Calculated properties

Within LAK on r²SCAN geometries, an O vacancy holding one H (charge 0; as H on metal; the missing O was bonded to 1 In, 1 Ga and 2 Zn; nearest metals Ga at 1.8 Å, Zn at 1.9 Å, Zn at 2.2 Å, In at 2.4 Å and Zn at 3.4 Å) in amorphous InGaZnO4 (cooled at 270 K/ps) (remark: not checked against measurements; a learned potential made the glass; it may ionize in a larger cell; this form is never the stable one in HSE06) is found to have a standard deviation of the full EPR spectrum due to In, Ga and H hyperfine splittings of 147.5 mT, a standard deviation of the full EPR spectrum due to In, Ga and H hyperfine splittings excluding the largest-contributing nucleus of 56.0 mT and a spin participation number divided by the number of atoms in the cell (N ≈ 170) of 0.058.